4H-SiC(0001):H, one H per outermost Si atom, recoil ejection of SiH from the surface, kick 50° from the outward normal at a random open azimuth to the group SiH as a whole, which has 3 Si-C bonds to the surface and whose Si lies 1.49 Å below the highest atom, 0.98 nm² cell at 0 K, one trajectory after a recoil of 14.91 eV / r²SCAN molecular dynamics / Δz of SiH at 8.36 fs: 0.52 angstrom / Δz of SiH at 17.41 fs: 1.00 angstrom / Δz of SiH at 29.84 fs: 1.53 angstrom / Δz of SiH at 43.39 fs: 2.02 angstrom / Δz of SiH at 59.97 fs: 2.52 angstrom / Δz of SiH at 78.38 fs: 3.01 angstrom